{"formula": "InGaZnO4 in the amorphous state", "case": "O atom (neighbours Zn at 1.99 Å (which has 4 O), In at 2.01 Å (5 O), In at 2.18 Å (6 O); 3.32 Å from the defect) at an O vacancy (charge 0; the missing O was bonded to 1 In and 3 Zn; nearest metals Zn at 1.6 Å, In at 1.7 Å, Zn at 1.8 Å, Zn at 2.8 Å and Zn at 3.3 Å), 1 eV broadening, energies calibrated against the measured ZnO peak", "xc": "r2SCAN with half a core hole", "remark": "not checked against measurements; a learned potential made the glass; includes a lasting rearrangement of the glass", "X-ray absorption cross-section σ at O K-edge peak 1 of 4 [Mb]": 1.11, "oxygen K-edge photoabsorption cross section at peak 2 of 4 [Mb]": 0.75, "photoabsorption cross-section σ at the 3rd of 4 O K-edge peaks [Mb]": 0.73, "maximum cross-section of the 4th of 4 peaks in the O K-edge absorption spectrum [Mb]": 0.68}